Simulation summary

Q: What does HSE06 give for LiTiPtAl (F-43m) (remark: doubtful: it includes the strain energy of another functional's geometry)?
A: The ΔHf is -0.98 eV per atom.